With DFT (r2SCAN), we obtain for C diffusion along the coincidence interface of W(001) with TiN(001) (8:9 supercell match, relative rotation 45°, with the strain (-0.2% and -0.2%) applied to TiN) (remark: this method missed its lab check; an idealized interface) an E_m(C_i) along [010] of 1.95 eV and an E_m(C_i) along [-100] of 1.95 eV. With RPBE, we obtain for C diffusion along the coincidence interface of Mo(110) with Ti-terminated TiN(111) (matched at 14:13 surface cells, rotated by 0.8°, TiN strained by 0.2% and -2.7%) (remark: the same calculation in r2SCAN missed its lab check; an idealized interface) an E_m(C_i) along [-111] of 2.25 eV and an E_m(C_i) along [1-12] of 2.25 eV.